When potassium vanadium oxide (KV2O5) [#12] is calculated with r2SCAN, the formation energy from the elements is -2.59 eV/atom.
We ran r2SCAN on iron nickel telluride (FeNi2Te) [#38] and found that its formation energy from the elements is -0.08 eV/atom.